According to DFT-r2SCAN, oxygen vacancy in low-density amorphous InGaZnO₄ (5.24 g/cm³) (mean for O sites in In2Zn2 coordination) (remark: a learned potential made the glass; not checked against measurements) has an energy referenced to the average over O sites, charge +2 of -0.27 eV.